compound, space group, method, result
Al2 Ga3 N6 Y1, C222, DFT (PBEsol), G_Hill 69.56 GPa; modulus of elasticity (Hill average) 184.0 GPa; Hill-averaged Poisson ratio 0.323; longitudinal sound speed in the polycrystalline material 7.271 km s⁻¹; transverse acoustic velocity vT in polycrystalline form 3.720 km s⁻¹
Au2 Mn1 Pd9, P4/mmm, PET-OMat-S (machine-learned potential), G_Hill 43.02 GPa; modulus of elasticity (Hill average) 117.8 GPa; elastic stiffness constant C11 179.7 GPa; elastic stiffness constant C12 140.3 GPa; elastic stiffness constant C13 134.3 GPa; elastic stiffness constant C33 175.8 GPa